Computed values

PBEsol run on Nb3MoRu (Cmcm, orthorhombic), (001) facet, 9.0 Å film finished: surface energy γ = 2.8 J m-2
HISS run on Ti2Rh3Cu (P-3m1, trigonal), (10-10) facet, 11.1 Å film (remark: doubtful: it includes the strain energy of another functional's geometry) finished: surface energy γ = 2.6 J m-2
r²SCAN+D3(BJ) run on Hg2As3Br (C2/c, monoclinic), (110) facet, 12.1 Å film (remark: doubtful: it includes the strain energy of another functional's geometry) finished: surface energy γ = 0.4 J m-2
SevenNet-l3i5 (machine-learned potential) run on YPd2Ga (Pnma, orthorhombic), (100) facet, 3.6 Å film finished: surface energy γ = 1.1 J m-2
PBEsol run on Cs2MnCl6 (Fm-3m, cubic), (110) facet, 3.6 Å film finished: surface energy γ = 0.1 J m-2
AM05 run on AgCu3 (R-3m, rhombohedral), (11-20) facet, 6.6 Å film (remark: doubtful: it includes the strain energy of another functional's geometry) finished: surface energy γ = 1.6 J m-2
r²SCAN+D3(BJ) run on CdHgZnS3 (P21), (100) surface, 18.1 Å film finished: surface energy γ = 0.5 J m-2
r2SCAN run on NaAsS2 (C2/c, monoclinic), (001) facet, 13.7 Å film finished: surface energy γ = 0.2 J m-2
EAM (force field) run on PtPd2Al (I4/mcm, tetragonal), (101) facet, 6.7 Å film (remark: doubtful) finished: surface energy γ = 1.6 J m-2
LDA run on RbBiF6 (R-3, rhombohedral), (11-20) facet, 15.7 Å film (remark: doubtful: it includes the strain energy of another functional's geometry) finished: surface energy γ = 0.2 J m-2
PET-OMAD-S (machine-learned potential) run on YScCTe (P63mc), (11-20) surface, 9.2 Å film finished: surface energy γ = 1.2 J m-2
PBEsol run on LaSc5Zn4 (P4/mmm, tetragonal), (110) facet, 4.7 Å film finished: surface energy γ = 1.3 J m-2